Simulation summary

Task: estimate the DFT-PBE result for C2HfTa (P4/mmm, no. 123) (at a pressure of 10 GPa) (remark: without LO-TO splitting).
Answer: top optical phonon 656 cm⁻¹

Q: What does DFT-PBEsol give for Zn5S2Se2Te (I-4m2) (+2% uniaxial strain along [001]) (remark: without LO-TO splitting)?
A: The top optical phonon is 303 cm⁻¹.